Sr2CuO2Se [P4/mmm]
functional: HSE06
atomic volume: 17.8 Å3/atom

HfZr5As8 [I-4]
functional: PET-OMAD-S (machine-learned potential)
bulk modulus K: 122 GPa

MgTe [Fm-3m]
functional: r²SCAN
lattice thermal conductivity at 300 K, averaged over x, y and z: 4.942 W m-1 K-1
direction-averaged lattice contribution to the thermal conductivity at 300 K with every element isotopically pure: 5.026 W m-1 K-1

Al3InNP3 [Cm, monoclinic]
functional: GFN1-xTB (tight binding)
atomic volume: 20.3 Å3/atom